1. SnGeO4 in P21/c, (010) surface, 9.4 Å film: DFT-PBE ionization energy 7.97 eV
2. YSc4N5 in No. 12, (100) facet, 18.8 Å thick film: DFT-r2SCAN ionization energy 3.88 eV
3. wurtzite InP in No. 186, (10-10) facet, 3.6 Å thick film: DFT-PBE ionization energy 5.48 eV; vs measured: InP (F-43m): ionisation energy = 5.75 eV
4. GaAlNP in P3m1, (11-20) surface, 7.0 Å film: DFT (LDA) ionization energy 5.42 eV
5. ordered Hf0.75Zr0.25SSe in No. 156, nanosheet, 1 layer thick: PBE+D3(BJ) ionization energy 5.75 eV
6. GaN, (10-10)-oriented slab, roughly 14 Å in thickness, outermost Ga sites occupied by Al: PBE+D3 ionization energy 5.36 eV
7. δ-GaSe in P63mc, sheet, 1 layer: SCAN ionization energy 6.12 eV; vs measured: GaSe (phase not stated): ionisation energy = 5.4 eV
8. rock salt NaBr in No. 225, (001) facet, 15.1 Å thick film: LDA+SOC ionization energy 6.43 eV
9. SnGeSi4 in No. 44, (010) facet, 12.0 Å film with H-terminated surfaces: DFT (LDA) ionization energy 4.14 eV
10. TaLaMg2O6 in No. 148, (11-20) facet, 11.1 Å thick film: DFT-PBEsol ionization energy 5.79 eV
11. PdPtSe2S2 in No. 14, (010) facet, 5.6 Å thick film: DFT (LDA) ionization energy 5.37 eV
12. Ta2O5 in No. 65, (010) facet, 19.7 Å thick film: RPBE ionization energy 5.32 eV
13. SnMgO3, (0001)-oriented slab, roughly 10 Å in thickness, outermost Mg sites occupied by Zn: HSEsol ionization energy 8.17 eV
14. B3NP2 in No. 44, (100) facet, 7.5 Å thick film: LAK ionization energy 5.92 eV
15. InGa2PAs2 in I-4m2, (100) surface, 8.1 Å film: HSE06@PBE ionization energy 5.26 eV
16. SnMgP2 in No. 122, (110) facet, 4.2 Å thick film: HSE06@PBE ionization energy 6.14 eV
17. Al2InP3 in No. 156, (11-20) facet, 5.9 Å thick film: DFT-PBEsol ionization energy 5.55 eV
18. perovskite CrYO3, (100) facet, 8.3 Å thick film: DFT-PBEsol (remark: not the ground state) ionization energy 3.91 eV
19. Mg2AsI in No. 160, (11-20) facet, 4.5 Å thick film: PW91 ionization energy 5.28 eV
20. HfO2 in P42/nmc, (100) surface, 19.5 Å film: PW91 ionization energy 5.53 eV
21. Bi5SbTe9 in No. 8, nanosheet, 2L: PBE0@PBE ionization energy 5.50 eV
22. ordered W0.5Mo0.5SSe in No. 6, nanosheet, 2L: PBE0@PBE (remark: doubtful) ionization energy 5.07 eV
23. P, substitutional antimony in a sheet, +0.8% in-plane biaxial strain, 3.12% Sb doping: PBE+D3 (remark: doubtful) ionization energy 4.95 eV
24. niningerite (MgS), (001) facet, 7.8 Å thick film: MS2 ionization energy 5.75 eV
25. ordered Ga0.5Al0.5P, (11-20)-oriented slab, ~8 Å slab cut parallel to {110} of the cubic parent structure, with N occupying the outermost P sites: vdW-DF ionization energy 4.96 eV
26. vacancy-ordered double perovskite Cs2PtBr6 in Fm-3m, (110) surface, 3.8 Å film: DFT-r2SCAN ionization energy 6.52 eV
27. BP in No. 194, nanosheet, 2L: rev-vdW-DF2 ionization energy 5.34 eV
28. Al4GeO8 in No. 12, (001) facet, 22.8 Å thick film: DFT-PBE ionization energy 6.58 eV
29. zinc blende Si0.5Ge0.5 in No. 216, (110) facet, 21.8 Å film with H-terminated surfaces: DFT-r2SCAN ionization energy 4.51 eV
30. Ga4As3Sb in Cm, (010) surface, 10.2 Å film: DFT-PBEsol ionization energy 4.97 eV
31. Be2PI in No. 160, nanosheet, 3L: r²SCAN+D3(BJ)-ATM (remark: doubtful) ionization energy 5.34 eV
32. TaAlO4 in No. 109, (110) facet, 4.6 Å thick film: DFT (LDA) ionization energy 8.27 eV